compound, space group, system, functional, remark, result
AgTi, "P4/nmm, no. 129", -, rSCAN, -, calculated bandgap energy 0.00 eV
GeIn, "Pm3̄m, no. 221", lattice fixed to that of PdIn, DFT-PBEsol, -, electronic density of states near the Fermi level (within about 0.2 eV) 0.447 states/eV per atom; avg. Fermi velocity v_F 13.86 10⁵ m/s; C11 137.7 GPa; C12 187.8 GPa; C44 46.69 GPa
TiRu3O8, P2/m, -, MACE-MPA-0 (machine-learned potential), -, volume per atom 11.0 Å3/atom
tetragonal perovskite BaO₃Ti, -, -, DFT (LDA), doubtful: it includes the strain energy of another functional's geometry, energy relative to the R3m phase 0.14 meV/atom
HgS₂Zn, "P2, no. 3", -, PET-OMAD-S (machine-learned potential), -, volume per atom 19.7 Å3/atom
O₄TaTi, "Cmmm, no. 65", -, MACE-MPA-0 (machine-learned potential), -, volume per atom 11.4 Å3/atom
VSiC2, P63mc, -0.75% uniaxial strain along [1-100], DFT-r2SCAN, -, a-axis lattice constant 3.083 Å; lattice parameter c 10.52 Å; density 3.933 g/cm^3; mean nearest-neighbor separation 1.900 Å; shortest bond length from Si to its first coordination sphere 1.872 Å; longest Si–neighbour distance in the first coordination sphere 1.922 Å
CuIn₂Ni₃, "P6̄m2, no. 187", P = 3 GPa, DFT-PBEsol, -, volume per atom 13.5 Å3/atom
Gd₄Rh₉Si₅, "R3̄m, no. 166", -, PBE+U, -, "calculated k-mesh bandgap (can be wider than the actual bandgap, values under 0.1 eV given as 0) 0.00 eV"
MnP-type FeP, Pnma, +1.5% shear strain between [100] and [001], DFT-PBEsol, -, mean nearest-neighbor separation 2.208 Å; shortest bond length from P to its first coordination sphere 2.193 Å; longest P–neighbour distance in the first coordination sphere 2.580 Å
Ca₃Ga₈, "Immm, no. 71", -1% (001) biaxial strain, DFT-r2SCAN, -, longest Ca–neighbour distance in the first coordination sphere 3.414 Å; out-of-plane strain ε_⊥ for the (001) orientation 0.351 %
CrMnP2S6, C2, +0.5% biaxial strain in the (001) plane, rev-vdW-DF2, -, a-axis lattice constant 5.926 Å; b-axis lattice constant 10.27 Å; lattice parameter c 6.547 Å; density 3.157 g/cm^3; mean nearest-neighbor separation 2.155 Å; shortest bond length from P to its first coordination sphere 2.073 Å
Co₂HfPdSi₄, "Pm, no. 6", -, SevenNet-0 (machine-learned potential), -, volume per atom 13.9 Å3/atom
MoN₂Zr, "P6̄m2, no. 187", -0.5% (0001) biaxial strain, DFT-PBEsol, without LO-TO splitting, maximum zone-center phonon frequency (no LO-TO splitting) 630 cm-1
Ni₂PdPt, "Pmmm, no. 47", -, MACE-MPA-0 (machine-learned potential), -, E_form -0.04 eV atom⁻¹
Co₂GeZn, "Fm3̄m, no. 225", -, DFT-PBEsol, -, E_form -0.20 eV atom⁻¹